First-principles data

crystal & case & method & remark & result \\
\hline
gaseous ScCl3(SMe2) & name: trichloro(dimethyl sulfide)scandium & G0W0@ωB97X-D3(BJ)//ωB97X-D3(BJ) & not checked against measurements & binding energy of occupied level 7 (counted from the highest, with levels of like energy grouped) 13.2 eV; binding energy of occupied level 8 (counted from the highest, with levels of like energy grouped) 14.2 eV; binding energy of occupied level 9 (counted from the highest, with levels of like energy grouped) 15.6 eV; binding energy of occupied level 10 (counted from the highest, with levels of like energy grouped) 16.0 eV; binding energy of occupied level 11 (counted from the highest, with levels of like energy grouped) 16.6 eV; binding energy of occupied level 12 (counted from the highest, with levels of like energy grouped) 21.0 eV \\
gaseous GeFI & name: fluoroiodogermylene & G0W0@ωB97X-D3(BJ)//ωB97X-D3(BJ) & not checked against measurements & binding energy of occupied level 7 (counted from the highest, with levels of like energy grouped) 21.3 eV; binding energy of occupied level 8 (counted from the highest, with levels of like energy grouped) 35.9 eV \\